Calculated properties

wurtzite GaN (P63mc), F on N's site next to Fe on Ga's site, charge +1, spin 2, about Cs symmetry, nucleus: Ga with 4 N at 1.91 to 1.96 Å, 3.22 Å from the atom with the most spin, mean of 2 alike
functional: HSE
nuclear quadrupole coupling constant (NQCC) of gallium-69: 8.11 MHz
electric field gradient asymmetry parameter: 0.82
spin density integrated over the atom's Voronoi cell: 0.010 electrons
net s-electron spin within the atom's projector augmented-wave sphere: 0.003 electrons
PAW-sphere p spin population of the atom: 0.005 electrons
atomic d spin population ρ$_{d}$ (PAW sphere): 0.003 electrons

monoclinic Ga$_{2}$O$_{3}$, pair made of gallium-site lithium and gallium-site calcium (LiGa–CaGa), charge 0, spin 1/2, on the Ga site with 4 O at a mean 1.84 Å and the Ga site with 6 O at a mean 2.00 Å, about C1 symmetry, nucleus: Ga with 6 O at 1.92 to 2.18 Å, 2.18 Å from the atom with the most spin
functional: HSE
nuclear quadrupole coupling constant (NQCC) of gallium-69: 18.9 MHz
electric field gradient asymmetry parameter: 0.52
spin density integrated over the atom's Voronoi cell: -0.001 electrons
net s-electron spin within the atom's projector augmented-wave sphere: -0.001 electrons
PAW-sphere p spin population of the atom: -0.001 electrons
atomic d spin population ρ$_{d}$ (PAW sphere): 0.001 electrons